DFT results

Zn2SnSiAsP3 (P1) by DFT-HSE06 -> volume per atom 21.5 Å^3/atom